First-principles data

At the r2SCAN+rVV10 level, a C atom (in a molecule with no bond to the surface; bonded to 2 H, C and S) of intact adsorbed BuSH on SiO<sub>2</sub>(101) (α-cristobalite, single SiOH: 4.9 nm⁻²) (coverage 0.61 per nm²) shows a bond length C-H of 1.09 Å, a bond length C-C of 1.52 Å, a bond length C-S of 1.83 Å and a height above the adsorbate-free surface's top heavy atom of 1.9 Å.